First-principles data

1. TiSnSe2Te2 (Pm): TPSS density of states within about 0.4 eV of the Fermi level 0.428 states/eV per atom
2. SbVC₂ (R3m, rhombohedral), two-dimensional (2D) nanosheet, 1 layer thick: PBE+D2 calculated smallest direct gap 1.442 eV
3. Zr₄C₃N (R-3m, rhombohedral), (11-20) facet, thickness t = 8.3 Å: LDA (remark: doubtful: it includes the strain energy of another functional's geometry) surface energy 3.54 J/m2
4. orthorhombic nickel monosilicide (Pnma, orthorhombic), (100) facet, thickness t = 5.2 Å: PBE surface energy 2.06 J/m2
5. NaAgF₂ (Pm, monoclinic), fluorine-site oxygen (OF) (site 5 of 6), doped with 8.33% oxygen: LDA (remark: doubtful) calculated widest gap near the Fermi level 0.258 eV
6. Ba2ZnMoO6 (Fm-3m): r2SCAN calculated smallest direct gap 2.634 eV
7. HfMoCN (P3m1, trigonal): SevenNet-l3i5 (machine-learned potential) bulk modulus 292 GPa
8. Zr3SiO8 (Cmmm), neutral O vacancy (next to 3 Zr), 24-atom cell, from the pure elements: PBE (remark: doubtful: it includes the strain energy of another functional's geometry) formation energy 6.06 eV
9. ScInAlN3 (P3m1), (11-20) surface, 6.2 Å film: PBE electron affinity 3.88 eV
10. Pb₃SSeTe (P3m1, trigonal), (11-20) facet, thickness t = 8.6 Å: PBEsol ionization potential 4.58 eV
11. BiSb₃STe₅ (R3m, rhombohedral), tellurium-site selenium (SeTe) (site 1 of 5), site fraction 1/20: LDA calculated widest gap near the Fermi level 0.244 eV, calculated gap between filled and empty levels 0.244 eV
12. GeSiO₄ (I4₁md, tetragonal), (110) facet, thickness t = 4.4 Å: HSE06@PBE ionization potential 10.05 eV
13. Al2GaP2As (P3m1), (11-20) surface, 7.9 Å film: LDA electron affinity 4.34 eV
14. Mg6Sb3As (Cm): PBE formation energy -0.41 eV/atom
15. PbSnI₆ (R3, rhombohedral), two-dimensional (2D) nanosheet, 1 layer thick: r2SCAN+D3(BJ) cleavage energy 0.18 J/m2
16. HfZrTi₂N₄ (Cmmm, orthorhombic), hafnium-site lead (PbHf), site fraction 1/4: MACE-MPA-0 (machine-learned potential) substitution energy 7.72 eV
17. HfTiSi2 (P21/m), neutral Hf interstitial, 32-atom cell, from the pure elements: PBE formation energy 4.66 eV
18. HfZrC2 (R-3m), (11-20) surface, 9.9 Å film: PBE surface energy 3.39 J/m2
19. YScInN₃ (P3m1, trigonal), (11-20) facet, thickness t = 10.0 Å: PBE0 ionization potential 4.50 eV
20. AlGa3N4 (P-43m), Mg substituting for Al, 1 in 4: r2SCAN substitution energy 3.23 eV
21. ThCu₂Si₂ (I4/mmm, tetragonal), neutral interstitial copper (Cuᵢ), 25-atom supercell: AM05 density of states within about 0.4 eV of the Fermi level 0.328 states/eV per atom
22. Ti₂GaC MAX phase (P6₃/mmc, hexagonal), gallium-site zinc (ZnGa), site fraction 1/8: PBEsol lattice constant a 3.043 Å, lattice constant c 13.34 Å, mean distance from the doped site to its 12 nearest neighbours 2.928 Å, change in volume per atom 0.116 %
23. SrAgNiAs₂ (I-4m2, tetragonal), ε_biaxial = +2%, strain plane (001): PBE density of states within about 0.4 eV of the Fermi level 0.389 states/eV per atom
24. indium nitride, nitrogen-site carbon (CN), 5.56% C-doped, under -1.5% (0001) epitaxial strain: PBEsol calculated gap between filled and empty levels 0.000 eV
25. GaAlN₂ (Cm, monoclinic), neutral gallium vacancy (VGa) (site 1 of 3), 24-atom supercell: PBEsol mean outward shift of the defect site's first shell of neighbours 0.172 Å, largest shift of a host atom 0.209 Å
26. Ga₅AlP₆ (Cm, monoclinic), (010) facet, thickness t = 11.5 Å: HSE06@PBE electron affinity 4.08 eV
27. wurtzite cadmium telluride, (10-10) facet, thickness t = 3.9 Å: PBEsol electron affinity 3.31 eV [measured: CdTe (zinc blende, F-43m): electron affinity 4.28 eV (300 K)]
28. HfZr3N4 (Cmmm): PET-MAD-S 1.6 (machine-learned potential) formation energy -1.97 eV/atom
29. lautite (CuAsS), (010) facet, thickness t = 3.8 Å: LDA density of states within about 0.2 eV of the Fermi level 0.168 states/eV per atom
30. Li₃Mg₂ (C2/m, monoclinic), (010) facet, thickness t = 9.6 Å: PBE calculated band gap 0.00 eV
31. TiTaSi₄ (F222, orthorhombic), (110) facet, thickness t = 4.1 Å: PBE (remark: doubtful: it includes the strain energy of another functional's geometry) surface energy 2.01 J/m2
32. Hf3ZrO8 (I-42m), neutral Hf interstitial, 24-atom cell: HSE06@PBE calculated widest gap near the Fermi level 2.841 eV, calculated gap between filled and empty levels 0.921 eV